r2SCAN gives wurtzite Al0.67Sc0.33N with O on 6.25% of the anion sites and compensating vacancies on 2.08% of the cation sites (stress-free, one quasi-random Al31Sc16N45O3 cell, single domain) (remark: not checked against measurements) a C11 of 297 GPa, a C12 of 143 GPa, a C13 of 122 GPa, a C33 of 208 GPa and a C44 of 98 GPa.
r2SCAN+rVV10 gives the band of the wag of CH2 bonded to C and N (2 modes per cell) at the reacting site after the step N-H* + Hf(NEtMe)4 → N-Hf(NEtMe)3* + HNEtMe on NH2/H-terminated AlN(10-10) (one NH2 on each surface Al, one H on each surface N) (lateral cell size 0.9 nm²) (remark: not checked against measurements; noisy force constants; the product may have lower forms) an integrated IR absorption intensity per cell, polarised along the surface normal of 0.4 km/mol.
r2SCAN on HSE06 geometries predicts that a tin–boron defect pair (Sn_Si–B_Si) in α-quartz silica (#154) (charge 0, spin 1/2, about C1 symmetry, nucleus: Si with 4 O at 1.61 to 1.63 Å, 3.86 Å from the atom with the most spin) has a net unpaired spin inside the atomic Voronoi polyhedron of -0.001 electrons.
scalar-relativistic ωB97M-V predicts that a two-atom system of uncharged F and W in free space (lowest potential curve found, separated-atom asymptote set to zero) (remark: not checked against measurements) has an energy relative to the separated atoms at R = 0.2 Å of 10381.1 eV, an energy relative to the separated atoms at R = 0.25 Å of 6369.7 eV, an energy relative to the separated atoms at R = 0.3 Å of 4114.8 eV, an energy relative to the separated atoms at R = 0.35 Å of 2731.0 eV, an energy relative to the separated atoms at R = 0.4 Å of 1878.0 eV and an energy relative to the separated atoms at R = 0.45 Å of 1333.4 eV.
r2SCAN-D4//ωB97X-D3(BJ) gives electron-impact ion-pair formation from gas-phase TaO(OH) giving Ta(OH)⁺ and O⁻ (remark: not checked against measurements; a ground state's spin is unsure) a 0 K thermochemical threshold energy of 13.59 eV.
r2SCAN+rVV10 predicts that the reaction Si-C + HBr → Si-Br + H-C of one molecule with one Si-C bond in SiBCN glass (H atomic fraction 8%, model stoichiometry Si28B24N54C8H10) (at one 1.89 Å bond picked for a low transition state and as typical, with the attacked Si bonded to 2 N and 2 C, and the leaving C to 1 B and 3 Si at angles of 81°, 103° and 115° to the bond, in the product) (remark: the glass is a bond-switching model; other bonds change too; the molecule splits at another bond first) has a Si(attacked)–C(leaving) distance of 2.98 Å, a Si–Br distance (attacked atom to the molecule's Br) of 2.41 Å, a Br(molecule)–H(transferred) distance of 4.55 Å and a C···H distance (leaving atom to transferred atom) of 1.11 Å.
r2SCAN predicts that an In atom (neighbours O at 2.09, 2.10, 2.12 and 2.40 Å; nearest metal Ga at 3.17 Å; 2.31 Å from the defect) with the most spin in its sphere at an O vacancy (charge +1; the missing O was bonded to 3 In; nearest metals In at 2.2 Å, In at 2.3 Å, In at 3.0 Å, Zn at 3.2 Å and In at 3.7 Å) in InGaZnO4 (amorphous, low density, 4.75 g/cm³) (remark: a learned potential made the glass; this form is never the stable one in HSE06) has a s contribution to the local spin moment in the PAW sphere of 0.064 electrons, an α minus β p-electron population in the atom's PAW sphere of 0.029 electrons and a l = 2 spin population in the atom's PAW augmentation sphere of 0.007 electrons.
RPBE//rev-vdW-DF2 gives CH3F on tetragonal WSi2(112) with Si termination (remark: the same calculation in rev-vdW-DF2 missed its lab check) a chemisorption or physisorption energy (negative if bound) of 0.06 eV and a formation energy E_f with respect to gaseous CH4, HF and H2 of 1.27 eV.
LAK on r2SCAN geometries gives an O atom (bonded to 1 In, 1 Ga and 1 Zn; 3.06 Å from the defect) at an O vacancy (charge +2; the missing O was bonded to 2 In and 2 Zn; nearest metals Zn at 2.2 Å, Zn at 2.7 Å, In at 2.9 Å, Ga at 3.1 Å and Ga at 3.1 Å) in amorphous InGaZnO_x (In/Ga/Zn molar ratio 3/1/1) (remark: such values missed their lab check; a learned potential made the glass) a C_Q (e²qQ/h) of ¹⁷O of 4.45 MHz.
HSE06 on r2SCAN geometries gives an In atom (neighbours O at 2.07, 2.07, 2.09, 2.21 and 2.41 Å; nearest metal Zn at 2.89 Å; 4.46 Å from the defect) at an O vacancy (charge +1; the missing O was bonded to 1 In and 3 Zn; nearest metals Zn at 1.6 Å, Zn at 1.9 Å, In at 2.5 Å, Zn at 3.2 Å and Zn at 3.5 Å) in amorphous In-Ga-Zn oxide (In:Ga:Zn = 2:1:2) (remark: a learned potential made the glass; this form is never the stable one in HSE06) a s contribution to the local spin moment in the PAW sphere of 0.002 electrons, an α minus β p-electron population in the atom's PAW sphere of 0.001 electrons and a l = 2 spin population in the atom's PAW augmentation sphere of 0.000 electrons.
HSE06 predicts that an antimony-for-gallium substitution (Sb_Ga) in α-gallium oxide (remark: the host's gap may be too narrow) has a trap level Et − Ev (+2/0) of 3.89 eV and a trap depth Ec − Et (+2/0) of 0.75 eV.
rev-vdW-DF2 gives the reaction Ru(C6H6)(chd)* → Ru(cyclo[CH2CHCHCHCHCH])(C6H6)* + H* on Ru(0001) precovered with 10.1 H per nm² (1.59 nm² cell, chd: 1,3-cyclohexadiene) (remark: this method missed its lab check on clean surfaces' barriers; the search may have missed a lower arrangement of the layer; any barrier to entering the layer is left out) an apparent activation energy relative to the gas-phase reactant of -0.27 eV.
ωB97M-V//PBE0-D3(BJ) gives the gas-phase reaction Al(CH3CH(CH2)CH3)2Cl → AlH(CH3CH(CH2)CH3)Cl + CH3C(CH2)CH3 (remark: this method missed its lab check on main-group barriers) a single-step activation enthalpy at 298 K of 112.3 kJ mol⁻¹.
r2SCAN + one-dimensional multiphonon theory with HSE06 coupling predicts that Sn on Ga's site next to a vacancy of Ga in wurtzite GaN (P63mc) (net spin 2 μB at charge 0 and 1 μB at charge -1) (remark: the carrier moves to other atoms on the way, and a lower barrier may exist; from an extrapolated curve; other routes probably dominate; such values missed their lab check badly, and real capture can be far faster) has a direct multiphonon-emission cross section for conduction-band electron capture at room temperature, q = 0 of 5.7e-24 cm².
LAK + Boltzmann transport with a constant mean free path predicts that CsCl-type YCd (crystal structure from r2SCAN) (remark: not checked against measurements) has an orbital MR (B ⊥ I, Bλ = 100 T nm, three-axis average) of 1.3 %, an orbital MR (B ⊥ I, Bλ = 1000 T nm, three-axis average) of 24 %, an orbital magnetoresistance with field parallel to current (average of three axes, B times mean free path = 100 T nm) of 0.30 % and an orbital magnetoresistance with field parallel to current (average of three axes, B times mean free path = 1000 T nm) of 5.9 %.
r2SCAN gives an O atom (bonded to 2 In and 2 Zn; 3.09 Å from the defect) at an O vacancy (charge +2; the missing O was bonded to 3 In and 2 Zn; nearest metals In at 2.5 Å, In at 2.5 Å, Zn at 2.5 Å, In at 2.6 Å and Zn at 2.7 Å) in In-Zn-O in the amorphous phase (In:Zn at. ratio 1:5) (remark: such values missed their lab check; a learned potential made the glass) a C_Q (e²qQ/h) of ¹⁷O of 2.47 MHz and a quadrupolar asymmetry parameter ηQ of 0.80.
DD-PBE0 on HSE06 geometries gives an oxygen–nitrogen defect pair (O_i–N_i) in 4H-silicon carbide (#186) (4H polytype, charge 0, spin 1/2, about Cs symmetry, nucleus: C with 4 Si at 1.84 to 1.93 Å, 3.14 Å from the atom with the most spin, mean of 2 alike) (remark: this charge is never the stable one) a ¹³C Fermi contact term a of 27.5 MHz, a ¹³C anisotropic hyperfine parameter b (A∥ = a + 2b) of 4.22 MHz and a net unpaired spin inside the atomic Voronoi polyhedron of 0.040 electrons.
r2SCAN on r2SCAN+rVV10 geometries gives an O atom (in H2O; bonded to 2 H, and to Ir of the surface; donating an H bond to O) of reacted H2O2 (split into H2O (on Ir) and O (on Ir)) on bare Ir(111) (coverage 0.98 per nm²) (remark: other products may be lower) a ground-state Bader charge of O of -1.21 e, a Bader charge on core-ionised O, counting the hole's positive charge of -0.92 e and a core-hole-induced increase in the adsorbate's Bader electron count (overestimates CT) of 0.46.
r2SCAN+rVV10 with PBEsol's Born charges and ε∞ predicts that TiO2 in the rutile structure with Ti partially replaced by Ga and Sb (1 and 1, respectively, in 8 formula units) (lowest-energy ordering found, stress-free Imm2 structure, ideal rutile setting with a ≤ b, clamped single-domain response at 0 K) (remark: this method missed its lab check; the cell is polar, so this may be a frozen ferroelectric's response; undoped rutile TiO2 comes out much too soft) has a smallest eigenvalue of the static dielectric tensor of 125, a second-largest principal static dielectric constant of 131 and a static relative permittivity εr (maximum principal value) of 172.
RPBE//r2SCAN+rVV10 gives the ligand transfer F* + AlCl3 → Cl* + AlFCl2, which hands Cl to a top Al atom (originally bonded to 3 O and 3 F) on fluorinated α-Al2O3(0001) with 15.3 F/nm² (lateral cell area of 1.37 nm²) (remark: not checked against measurements; a surface atom is also pulled from its site) an energy of reaction from the isolated reactants to the adsorbed products, without desorption of 1.05 eV.
r2SCAN predicts that layered hexagonal Ga0.75Sc0.25N kept flat, O substituting on 6.25% of the anion sites, with vacancies on 2.08% of the cation sites compensating (fully relaxed, single Ga35Sc12N45O3 SQS) (remark: not checked against measurements) has an a lattice parameter of 3.419 Å and a unit-cell parameter c of 4.581 Å.
r2SCAN+rVV10//rev-vdW-DF2 gives the reaction AlCpCl2* → AlCl2* + (Cp)* on Al/Ir-terminated IrAl(110) (remark: this method puts whole depositions too far uphill) a reaction energy with each species adsorbed separately of 0.32 eV.
BEEF-vdW on rev-vdW-DF2 geometries gives an ordered monolayer of the carboxylic acid C11H5F17O2 (R-COOH → RCOO* + ½ H2, R = 1H,1H,2H,2H-perfluorodecyl) on bare Cu(100) (3.16 molecules per nm², 1 per cell) (remark: not checked against measurements) a monolayer formation energy per molecule from the uncoated substrate and the vapor (negative values favorable) of -1.30 eV and a work function of the bare surface of 4.73 eV.
ωB97M-V//ωB97X-D3(BJ) gives the addition OsO4(g) + BH3(g) → OsH(O)3(BH2O)(g) (remark: not checked against measurements) a H(products) − H(reactants) at 298 K of -76.1 kJ mol⁻¹, a Gibbs free energy of reaction at 100 °C and 1 bar of -29.8 kJ mol⁻¹, a Gibbs free energy of reaction at 200 °C and 1 bar of -17.1 kJ mol⁻¹, a Gibbs free energy of reaction at 300 °C and 1 bar of -4.5 kJ mol⁻¹ and a Gibbs free energy of reaction at 400 °C and 1 bar of 7.9 kJ mol⁻¹.